Computed values

monolayer H-MoTe2 on a polar monolayer of α-In2Se3-type Ga2S3, 1×1 on 1×1 cells, the polar layer strained to fit, the polar layer's dipole away from H-MoTe2, which lies on its sixfold side; HSE06-D3(BJ) on r2SCAN+rVV10 geometries (remark: not checked against measurements); electrostatic potential offset of the upper vacuum from the lower vacuum: -1.635 V
monolayer HfSe2 on a polar monolayer of CuInP2Se6, √3×√3 on 1×1 cells, rotated by 30°, the polar layer strained to fit, the polar layer's dipole away from HfSe2, which lies on its side without the Cu; HSE06-D3(BJ) on r2SCAN+rVV10 geometries (remark: not checked against measurements); electrostatic potential offset of the upper vacuum from the lower vacuum: -0.390 V